Formula, Space group, System, Method, Remark, Valence band maximum below the vacuum level [eV]
ordered Hf0.5Zr0.25Ti0.25Se2, C2/m, "sheet, 3 layers thick", HSE06+D3, -, 5.9
CdK2S4Sn, C2, "(100) surface, thickness t = 7.1 Å", HSE06, -, 6.2
Hf3N4, C2/m, "(001) surface, thickness t = 16.2 Å", HSE06, -, 5.8
ordered Mg0.2Cd0.8O, I4/mmm, "(110) surface, thickness t = 4.6 Å", HISS, doubtful: this k-mesh is coarse for a metal, 5.6
GaNbO4, Pnc2, "(110) surface, 8.5 Å film", PBEsol, -, 8.2
HfPt2S6, R-3, "sheet, 2 layers thick", HISS+SOC, -, 7.1
ordered GeSe0.5Te0.5, Pmc2_1, "sheet, layer count 1", MS2, -, 4.4
Zn4O3S, I-42m, "(100) surface, 9.6 Å film", HSE12s, -, 5.0
Ac4Cl5Co, Immm, "(100) surface, thickness t = 4.0 Å", HSE06, doubtful: this k-mesh is coarse for a metal, 2.7
Ba2NaO6Ru, -, "(110) film, approximately 12 Å thick, with N on the outermost O sites", HSE06, -, 4.7
CaI3Tl, -, sheet, r²SCAN, -, 6.2
RbK2Bi, P-6m2, "(11-20) surface, 15.4 Å film", HISS+SOC, "doubtful: the k-mesh, or the interpolation on it, may be too coarse", 2.7